Q: What does HSE give for a substitutional Se impurity at the O site (Se_O) in m-HfO2 (charge +1, spin 1/2, on the O site with 3 Hf at a mean 2.08 Å, about C1 symmetry, nucleus: Hf with 6 O at 2.04 to 2.19 Å and 1 Se at 2.49 Å, 2.49 Å from the atom with the most spin) (remark: this charge is never the stable one; the isotropic part lacks core polarization)?
A: The isotropic component of the ¹⁷⁷Hf hyperfine tensor is -13.7 MHz and the axial part (A∥ − A_iso)/2 of the ¹⁷⁷Hf hyperfine tensor is -0.65 MHz.